First-principles data

We ran CCSD(T) embedded in RPA+ on migration of the Cl vacancy in rock-salt LiCl (q=+1) and found that its migration barrier (one hop, over the shortest distance, 3.61 Å) is 0.74 eV.